According to r2SCAN meta-GGA, SrZrN2 (P4/mmm, tetragonal) has a volume per atom of 17 Å³/atom.